Computed values

[r2SCAN] LaFeAl5 (space group P4/mmm): imaginary part of the interband dielectric function at 3 eV = 18, imaginary part of the interband dielectric function at 5 eV = 8.8